Calculations on LaNiAsN in P4/nmm with DFT-r2SCAN yield a calculated density of 6.46 g/cm³, a ΔE vs. competing phases of 207 meV/atom, a cohesive energy of 4.88 eV per atom and an electronic density of states at the Fermi level N(E_F) of 0.46 per eV per atom.
Calculations on Lu2O2IBr in R-3m with rev-vdW-DF2 yield a calculated density of 7.71 g/cm³ and a ΔE vs. competing phases of 29 meV/atom.
Calculations on I3P8Y in P-1, no. 2 with r²SCAN+rVV10 yield a calculated density of 3.43 g/cm³, a ΔE vs. competing phases of 37 meV/atom and a cohesive energy of 3.59 eV per atom.
With r²SCAN+rVV10, we obtain for Br2Pd2S in I41/amd, no. 141 a calculated density of 4.70 g/cm³, a ΔE vs. competing phases of 62 meV/atom and a cohesive energy of 3.35 eV per atom.
With DFT-r2SCAN, we obtain for calcium pernitride in I4/mmm, no. 139 a calculated density of 2.98 g/cm³.
With DFT-r2SCAN, we obtain for barium tellurite in R3c, no. 161 a calculated density of 5.84 g/cm³, a ΔE vs. competing phases of 44 meV/atom and a cohesive energy of 4.62 eV per atom.
With r²SCAN+rVV10, we obtain for Pb3HfSiS7 in P-3 a calculated density of 5.45 g/cm³, a ΔE vs. competing phases of 88 meV/atom and a cohesive energy of 4.45 eV per atom.
Calculations on CsCuCdS2 in C2221 with r²SCAN+rVV10 yield a calculated density of 4.76 g/cm³ and a cohesive energy of 3.33 eV per atom.